Computed values

Calculations on the proton dissociation step [Pt(C2H7NO)(H2O)2]^2+ <=> [Pt(C2H6NO)(H2O)2]^+ + H^+ in water (ligand, in any protonation state: ethanolamine) with ωB97M-V/SMD//B3LYP-D4 with 12 explicit outer waters (remark: this method missed its lab check; the method's mean absolute error on like measurements is 1.6 log units) yield a −log₁₀ K_a (T = 25 °C) of 2.5 and a Δ_rG° at 25 °C of 14.1 kJ/mol.

Calculations on the aqueous equilibrium [Pt(C2O4)(H2O)2] ⇌ [Pt(C2O4)(OH)(H2O)]⁻ + H⁺ (ligand, in any protonation state: oxalate) with r²SCAN-D4/SMD//B3LYP-D4 with 12 explicit outer waters (remark: the same calculation in ωB97M-V/SMD missed its lab check; the method's mean absolute error on like measurements is 2.6 log units) yield a −log₁₀ K_a (T = 25 °C) of 3.0.

Calculations on the acid dissociation [Cd(CH2N5)(H2O)5]⁺ ⇌ [Cd(CH2N5)(OH)(H2O)4] + H⁺ in water (ligand, in any protonation state: 5-aminotetrazolate) with PBE0-D3(BJ)/SMD//B3LYP-D4 with no outer waters and a literature proton hydration energy (remark: the same calculation in ωB97M-V/SMD missed its lab check; the method's mean absolute error on like measurements is 4.1 log units) yield a −log₁₀ K_a (T = 25 °C) of 11.0.

Calculations on the reaction [Ru(C2HO4)(H2O)5]⁺ ⇌ [Ru(C2O4)(H2O)4] + H2O + H⁺ in aqueous solution (ligand, in any protonation state: oxalate) with ωB97M-V/SMD//B3LYP-D4 with 12 explicit outer waters plus a DLPNO-CCSD(T) correction found without them (remark: the same calculation in ωB97M-V/SMD missed its lab check; the method's mean absolute error on like measurements is 1.9 log units) yield a −log₁₀ K_a (T = 25 °C) of 0.6.

Calculations on the aqueous equilibrium [Co(C2O4)(H2O)4]⁺ ⇌ [Co(C2O4)(OH)(H2O)3] + H⁺ (ligand, in any protonation state: oxalate) with ωB97M-V/C-PCM//B3LYP-D4 with no outer waters and a literature proton hydration energy (remark: the same calculation in ωB97M-V/SMD missed its lab check) yield a −log₁₀ K_a (T = 25 °C) of -5.1.

Calculations on H⁺ release from [Fe(C3H4N2)2(H2O)4]³⁺ to form [Fe(C3H4N2)2(OH)(H2O)3]²⁺ in aqueous solution (ligand, in any protonation state: imidazole) with LC-ωPBE-D3(BJ)/SMD//B3LYP-D4 with no outer waters and a literature proton hydration energy (remark: the same calculation in ωB97M-V/SMD missed its lab check; the method's mean absolute error on like measurements is 4.1 log units) yield a −log₁₀ K_a (T = 25 °C) of -2.8.

Calculations on the aqueous equilibrium [Co(C5H7O2)(H2O)4]²⁺ ⇌ [Co(C5H7O2)(OH)(H2O)3]⁺ + H⁺ (ligand, in any protonation state: acetylacetonate) with r²SCAN-D4/SMD//B3LYP-D4 with 12 explicit outer waters (remark: the same calculation in ωB97M-V/SMD missed its lab check; the method's mean absolute error on like measurements is 2.6 log units) yield a −log₁₀ K_a (T = 25 °C) of 4.8.

Calculations on [Hg(C2H5NO2)(OH)]⁺(aq) + H2O(aq) ⇌ [Hg(C2H4NO2)(OH)(H2O)](aq) + H⁺(aq) (ligand, in any protonation state: glycinate) with ωB97M-V/C-PCM//B3LYP-D4 with no outer waters and a literature proton hydration energy (remark: the same calculation in ωB97M-V/SMD missed its lab check) yield a −log₁₀ K_a (T = 25 °C) of -1.0.

With PBE0-D3(BJ)/SMD//B3LYP-D4 with no outer waters and a literature proton hydration energy, we obtain for the proton dissociation step [Mn(C2H7NO)(H2O)4]^2+ <=> [Mn(C2H7NO)(OH)(H2O)3]^+ + H^+ in water (ligand, in any protonation state: ethanolamine) (remark: the same calculation in ωB97M-V/SMD missed its lab check; the method's mean absolute error on like measurements is 4.1 log units) a −log₁₀ K_a (T = 25 °C) of 12.1.

With ωB97M-V/SMD//B3LYP-D4 with 12 explicit outer waters plus a DLPNO-CCSD(T) correction found without them, we obtain for the acid dissociation [Au(NH2OH)(H2O)]⁺ ⇌ [Au(NH2OH)(OH)] + H⁺ in water (ligand, in any protonation state: hydroxylamine) (remark: the same calculation in ωB97M-V/SMD missed its lab check; the method's mean absolute error on like measurements is 1.9 log units) a −log₁₀ K_a (T = 25 °C) of 5.4.

With ωB97M-V/SMD//B3LYP-D4 with 12 explicit outer waters, we obtain for the aqueous reaction [Pb(C6H5O7)(H2O)2]⁻ → [Pb(C6H4O7)(H2O)]²⁻ + H2O + H⁺ (ligand, in any protonation state: citrate) (remark: this method missed its lab check; the method's mean absolute error on like measurements is 1.6 log units) a −log₁₀ K_a (T = 25 °C) of 7.0 and a Δ_rG° at 25 °C of 40.2 kJ/mol.

Calculations on the aqueous reaction [Ce(C2H4O2)(OH)(H2O)7]3+ ⇄ [Ce(C2H3O2)(OH)(H2O)6]2+ + H2O + H+ (ligand, in any protonation state: acetate) with ωB97M-V/C-PCM//B3LYP-D4 with no outer waters and a literature proton hydration energy (remark: the same calculation in ωB97M-V/SMD missed its lab check) yield a −log₁₀ K_a (T = 25 °C) of -14.7.

With r²SCAN-D4/SMD//B3LYP-D4 with 12 explicit outer waters, we obtain for the aqueous equilibrium [Cu(C2H8N2)(H2O)3]²⁺ ⇌ [Cu(C2H8N2)(OH)(H2O)]⁺ + H2O + H⁺ (ligand, in any protonation state: ethylenediamine) (remark: the same calculation in ωB97M-V/SMD missed its lab check; the method's mean absolute error on like measurements is 2.6 log units) a −log₁₀ K_a (T = 25 °C) of 4.2.

With PBE0-D3(BJ)/SMD//B3LYP-D4 with 12 explicit outer waters, we obtain for [AsO2(H3SiO4)(OH)]⁻ = [AsO3(H3SiO4)]²⁻ + H⁺ (aqueous) (ligand, in any protonation state: silicate) (remark: the same calculation in ωB97M-V/SMD missed its lab check; the method's mean absolute error on like measurements is 2.2 log units) a −log₁₀ K_a (T = 25 °C) of 4.8.

With LC-ωPBE-D3(BJ)/SMD//B3LYP-D4 with no outer waters and a literature proton hydration energy, we obtain for the deprotonation of [Ta(H2PO4)2(OH)3(H2O)] in water to give [Ta(HPO4)(H2PO4)(OH)3]⁻, H2O and H⁺ (ligand, in any protonation state: phosphate) (remark: the same calculation in ωB97M-V/SMD missed its lab check; the method's mean absolute error on like measurements is 4.1 log units) a −log₁₀ K_a (T = 25 °C) of 2.1.

With ωB97M-V/SMD//B3LYP-D4 with no outer waters and a literature proton hydration energy, we obtain for the acid dissociation [Mg(HSO4)(H2O)5]⁺ ⇌ [Mg(SO4)(H2O)5] + H⁺ in water (ligand, in any protonation state: sulfate) (remark: this method missed its lab check; the method's mean absolute error on like measurements is 4.1 log units) a −log₁₀ K_a (T = 25 °C) of -3.0 and a Δ_rG° at 25 °C of -17.2 kJ/mol.

Calculations on the reaction [Pd(C3H3O4)(H2O)3]⁺ ⇌ [Pd(C3H2O4)(H2O)2] + H2O + H⁺ in aqueous solution (ligand, in any protonation state: malonate) with ωB97M-V/C-PCM//B3LYP-D4 with no outer waters and a literature proton hydration energy (remark: the same calculation in ωB97M-V/SMD missed its lab check) yield a −log₁₀ K_a (T = 25 °C) of -6.3.

Calculations on H2O uptake by the [TaO(C2H4NO2)(OH)3]⁻ anion in aqueous solution yielding the [TaO(C2H4NO2)(OH)4]²⁻ dianion and H⁺ (ligand, in any protonation state: glycinate) with r²SCAN-D4/SMD//B3LYP-D4 with 12 explicit outer waters (remark: the same calculation in ωB97M-V/SMD missed its lab check; the method's mean absolute error on like measurements is 2.6 log units) yield a −log₁₀ K_a (T = 25 °C) of 10.4.

With PBE0-D3(BJ)/SMD//B3LYP-D4 with 12 explicit outer waters, we obtain for the formation of [Zr(C2O4)(OH)(H2O)4]⁺(aq) from [Zr(C2O4)(H2O)6]²⁺(aq) with release of H⁺ and H2O into solution (ligand, in any protonation state: oxalate) (remark: the same calculation in ωB97M-V/SMD missed its lab check; the method's mean absolute error on like measurements is 2.2 log units) a −log₁₀ K_a (T = 25 °C) of -4.5.

Calculations on the dissociation of aqueous [Sn(C2H6O7P2)(H2O)2] into H⁺ and [Sn(C2H6O7P2)(OH)(H2O)]⁻ (ligand, in any protonation state: 1-hydroxyethane-1,1-diphosphonate) with r²SCAN-D4/SMD//B3LYP-D4 with 12 explicit outer waters (remark: the same calculation in ωB97M-V/SMD missed its lab check; the method's mean absolute error on like measurements is 2.6 log units) yield a −log₁₀ K_a (T = 25 °C) of 2.6.

Calculations on the proton dissociation step [Pt(NH3)3(H2O)]^2+ <=> [Pt(NH3)3(OH)]^+ + H^+ in water with DLPNO-CCSD(T)/CBS//B3LYP-D4 plus ωB97M-V/SMD solvation with no outer waters and a literature proton hydration energy (remark: the same calculation in ωB97M-V/SMD missed its lab check; the method's mean absolute error on like measurements is 4.4 log units) yield a −log₁₀ K_a (T = 25 °C) of 4.0.